{"formula": "terbium-doped HfO2 in the polar Pca2_1 phase, Tb on 12.5% of cation sites with compensating V_O on 3.12% of O sites", "case": "stress-free, one quasi-random Hf28Tb4O62 cell, uniform polarization reversal with the polar and spacer layers swapping roles", "xc": "r²SCAN+rVV10", "remark": "this method missed its lab check; real films switch at far lower fields", "intrinsic coercive field from the path's steepest slope (forward) [MV/cm]": 9.7, "intrinsic coercive field from the path's steepest slope (backward) [MV/cm]": 2.9}
{"formula": "Hf0.5Zr0.5O2, polar orthorhombic phase (Pca21)", "case": "(011) film at -1% biaxial strain, one quasi-random Hf16Zr16O64 cell, uniform polarization reversal through the tetragonal structure", "xc": "DFT-r2SCAN", "remark": "the same calculation in r2SCAN+rVV10 missed its lab check; real films switch at far lower fields", "intrinsic coercive field from the path's steepest slope (forward) [MV/cm]": 13.6, "intrinsic coercive field from the path's steepest slope (backward) [MV/cm]": 14.3}
{"formula": "polar orthorhombic (Pca21) ZrO2 with Al on 6.25% of the cation sites and Ta on 6.25% of the cation sites", "case": "(001) film at 0% biaxial strain, one quasi-random Zr28Al2Ta2O64 cell, uniform polarization reversal with oxygen crossing the cation planes, through Pbcm", "xc": "DFT-PBEsol", "remark": "the same calculation in r2SCAN+rVV10 missed its lab check; real films switch at far lower fields", "intrinsic coercive field from the path's steepest slope (forward) [MV/cm]": 14.4, "intrinsic coercive field from the path's steepest slope (backward) [MV/cm]": 14.9}
{"formula": "polar orthorhombic (Pca21) HfO2 with La on 6.25% of the cation sites and V on 6.25% of the cation sites", "case": "stress-free, one quasi-random Hf28La2V2O64 cell, uniform polarization reversal with the polar and spacer layers swapping roles", "xc": "DFT-r2SCAN", "remark": "the same calculation in r2SCAN+rVV10 missed its lab check; another path to the same state is lower; real films switch at far lower fields", "intrinsic coercive field from the path's steepest slope (forward) [MV/cm]": 5.7, "intrinsic coercive field from the path's steepest slope (backward) [MV/cm]": 11.6}
{"formula": "polar o-ZrO2 co-doped on the cation sublattice with Sc (3.12%) and V (3.12%)", "case": "stress-free, one quasi-random Zr30ScVO64 cell, uniform polarization reversal with the polar and spacer layers swapping roles", "xc": "DFT-PBEsol", "remark": "the same calculation in r2SCAN+rVV10 missed its lab check; real films switch at far lower fields", "intrinsic coercive field from the path's steepest slope (forward) [MV/cm]": 8.9, "intrinsic coercive field from the path's steepest slope (backward) [MV/cm]": 8.6}
{"formula": "calcium-doped Hf0.5Zr0.5O2 in the polar Pca2_1 phase, Ca on 6.25% of cation sites with compensating V_O on 3.12% of O sites", "case": "(111) film at -2% biaxial strain, one quasi-random Hf15Zr15Ca2O62 cell, uniform polarization reversal with oxygen crossing the cation planes, through Pbcm", "xc": "DFT-r2SCAN", "remark": "the same calculation in r2SCAN+rVV10 missed its lab check; real films switch at far lower fields", "intrinsic coercive field from the path's steepest slope (forward) [MV/cm]": 16.8, "intrinsic coercive field from the path's steepest slope (backward) [MV/cm]": 19.0}
{"formula": "Pca21-phase HfO2 with lanthanum on 6.25% of its cation sites, 1.56% of its O sites vacant to compensate and a further 3.12% vacant without compensation", "case": "stress-free, one quasi-random Hf30La2O61 cell, uniform polarization reversal with oxygen crossing the cation planes, through Pbcm", "xc": "DFT-r2SCAN", "remark": "the same calculation in r2SCAN+rVV10 missed its lab check; an electronic state is unsure; real films switch at far lower fields", "intrinsic coercive field from the path's steepest slope (forward) [MV/cm]": 17.1, "intrinsic coercive field from the path's steepest slope (backward) [MV/cm]": 18.3}
{"formula": "strontium-doped Hf0.5Zr0.5O2 in the polar Pca2_1 phase, Sr on 3.12% of cation sites with compensating V_O on 1.56% of O sites", "case": "(111) film at -2% biaxial strain, one quasi-random Zr16Hf15SrO63 cell, uniform polarization reversal with oxygen crossing the cation planes, through Pbcm", "xc": "DFT-r2SCAN", "remark": "the same calculation in r2SCAN+rVV10 missed its lab check; real films switch at far lower fields", "intrinsic coercive field from the path's steepest slope (forward) [MV/cm]": 16.7, "intrinsic coercive field from the path's steepest slope (backward) [MV/cm]": 19.2}
{"formula": "polar orthorhombic (Pca21) ZrO2 with Ge on 6.25% of the cation sites and Ti on 6.25% of the cation sites", "case": "stress-free, one quasi-random Zr28Ge2Ti2O64 cell, uniform polarization reversal through the tetragonal structure", "xc": "DFT-PBEsol", "remark": "the same calculation in r2SCAN+rVV10 missed its lab check; the polar phase is strongly distorted; real films switch at far lower fields", "intrinsic coercive field from the path's steepest slope (forward) [MV/cm]": 9.4, "intrinsic coercive field from the path's steepest slope (backward) [MV/cm]": 5.7}
{"formula": "polar orthorhombic (Pca21) HfO2 with Sc on 6.25% of the cation sites and Mo on 3.12% of the cation sites", "case": "stress-free, one quasi-random Hf29Sc2MoO64 cell, uniform polarization reversal with the polar and spacer layers swapping roles", "xc": "DFT-PBEsol", "remark": "the same calculation in r2SCAN+rVV10 missed its lab check; another path to the same state is lower; real films switch at far lower fields", "intrinsic coercive field from the path's steepest slope (forward) [MV/cm]": 15.0, "intrinsic coercive field from the path's steepest slope (backward) [MV/cm]": 14.2}
{"formula": "wurtzite AlN with Ca on 12.5% of the cation sites and Sn on 12.5% of the cation sites", "case": "stress-free, one quasi-random Al36Ca6Sn6N48 cell, uniform polarization reversal through the layered hexagonal structure", "xc": "r²SCAN+rVV10", "remark": "this method missed its lab check; real films switch at far lower fields", "intrinsic coercive field from the path's steepest slope (forward) [MV/cm]": 28.8, "intrinsic coercive field from the path's steepest slope (backward) [MV/cm]": 26.2}
{"formula": "polar o-HfO2 co-doped on the cation sublattice with La (6.25%) and Nb (6.25%)", "case": "(001) film at -2% biaxial strain, one quasi-random Hf28La2Nb2O64 cell, uniform polarization reversal with the polar and spacer layers swapping roles", "xc": "DFT-PBEsol", "remark": "the same calculation in r2SCAN+rVV10 missed its lab check; real films switch at far lower fields", "intrinsic coercive field from the path's steepest slope (forward) [MV/cm]": 13.1, "intrinsic coercive field from the path's steepest slope (backward) [MV/cm]": 14.0}